* Mg2Cu3Ge in R-3m: SG4 volume per atom 14.5 Å3/atom